Calculations on a (110) slab of Au1 Ca4 N2 Sn1 (Amm2) (7.1 Å film) with DFT-r2SCAN yield a surface energy of 1.03 J/m².
Calculations on Cd1 Sc1 Ta1 (Fmm2) with DFT-PBEsol yield a volume of 19.5 Å³ per atom.
Calculations on WRuCu2Al6 (Amm2) with DFT-HSE06 (remark: doubtful: it includes the strain energy of another functional's geometry) yield a formation energy of -0.23 eV per atom.
With PET-OMAD-S (machine-learned potential), we obtain for a (0001) slab of hexagonal K₃Bi (P6₃/mmc) (10.9 Å film) a surface energy of 0.17 J/m².
Calculations on Ga substituting for Mn in Cl6 Mn1 Sn1 Tl2 (R3̄) (1 in 4) with DD-r2SCANH (remark: not the ground state) yield a net spin moment of the cell of 16 μB and a largest spin moment on one atom of 4.578 μB.
Calculations on a neutral Sr vacancy in SrNiSn2Ge (I4mm) (25-atom cell) with DFT-r2SCAN yield a mean outward shift of the defect site's first shell of neighbours of -0.054 Å and a largest shift of a host atom of 0.141 Å.
With DFT-r2SCAN, we obtain for ZrCo3B2 (R-3m) a density of states within about 0.4 eV of the Fermi level of 0.497 states/eV per atom.
With DFT-HSE06, we obtain for Be6Cd2Zn4Te11Br (Cm) (middle pair) (remark: doubtful) a theoretical widest gap near the Fermi level of 1.524 eV.